Calculated properties

HSE06 run on O interstitial near the SiO2/4H-SiC(11-20) interface, 7.4 Å from interface 2 inside 4H-SiC, 1 C + 2 Si bonds in charge state +2, 4 Si bonds in charge state -2 (remark: one site in one model; one charge is only metastable; this method missed its lab check) finished: thermodynamic transition level ε(+2/+1) relative to the 4H-SiC valence band maximum = -0.29 eV, thermodynamic charge-transition level ε(+2/+1) below the conduction-band minimum of 4H-SiC = 3.43 eV, ε(+2/+1) − E_VBM, a-SiO2 = 1.84 eV, separation between the amorphous SiO2 conduction-band edge and the +2/+1 trap level, EC − Et = 5.63 eV, thermodynamic transition level ε(0/-1) relative to the 4H-SiC valence band maximum = 3.52 eV, thermodynamic charge-transition level ε(0/-1) below the conduction-band minimum of 4H-SiC = -0.38 eV